Calculated properties

Pd4NaP2 [Cmmm, orthorhombic] was studied in r²SCAN, where its DOS(EF) equals 0.34 per eV per atom.
AgAu4Zn [C2/m] was studied in r²SCAN, where its DOS(EF) equals 0.26 per eV per atom.
Au6Cu5Rh [Immm, orthorhombic] was studied in r²SCAN, where its DOS(EF) equals 0.39 per eV per atom.
Within r²SCAN, Mn6YGe6 [P6/mmm, hexagonal] is found to have a DOS(EF) of 0.26 per eV per atom.
Within r²SCAN, NaCl-type NpP is found to have a DOS(EF) of 0.35 per eV per atom.
Y8CP3S3 [R-3m, rhombohedral] was studied in r²SCAN, where its DOS(EF) equals 0.36 per eV per atom.
Within r²SCAN, CuPd4Sc5 [P4/mmm, tetragonal] is found to have a DOS(EF) of 0.63 per eV per atom.
PtRuNi2 [P4/mmm, tetragonal] was studied in r²SCAN, where its DOS(EF) equals 0.77 per eV per atom.
Zn4NiY [Pmma, orthorhombic] was studied in r²SCAN, where its DOS(EF) equals 0.46 per eV per atom.
Within r²SCAN, FeCr4Nb5 [P4/mmm, tetragonal] is found to have a DOS(EF) of 0.72 per eV per atom.
PtRhFeMo [I-4m2, tetragonal] was studied in r²SCAN, where its DOS(EF) equals 0.53 per eV per atom.
In3TaTi6 [P2_1/m, monoclinic] was studied in r²SCAN, where its DOS(EF) equals 0.59 per eV per atom.
Within r²SCAN, Bi2Pd9La [P4/mmm, tetragonal] is found to have a DOS(EF) of 0.40 per eV per atom.
Within r²SCAN, MgPdAg2 [P4/mmm] is found to have a DOS(EF) of 0.24 per eV per atom.
Within r²SCAN, Zn2NbHf2 [C2/m, monoclinic] is found to have a DOS(EF) of 0.68 per eV per atom.
Within r2SCAN+rVV10, CuPt-ordered InGaSb2 [R3m] is found to have a DOS(EF) of 0.003 per eV per atom.
Zr4Sc5 [I4/mmm, tetragonal] was studied in r²SCAN, where its DOS(EF) equals 1.27 per eV per atom.
T-phase Al18Mn2Mg3 was studied in r²SCAN, where its DOS(EF) equals 0.37 per eV per atom.
Rh3BaBAs [Cmcm, orthorhombic] was studied in r²SCAN, where its DOS(EF) equals 0.26 per eV per atom.
ZnNi4La [P-6m2, hexagonal] was studied in r²SCAN, where its DOS(EF) equals 0.67 per eV per atom.
YbCuAs2 [P4/nmm] was studied in r²SCAN, where its DOS(EF) equals 0.79 per eV per atom.
Within r²SCAN, Sr3Pt3Cu [C2/m] is found to have a DOS(EF) of 0.27 per eV per atom.
Within r²SCAN, GaPd14Rh [Amm2, orthorhombic] is found to have a DOS(EF) of 1.15 per eV per atom.
Within r²SCAN, Pt15Mn4Hf [P4/mmm, tetragonal] is found to have a DOS(EF) of 0.69 per eV per atom.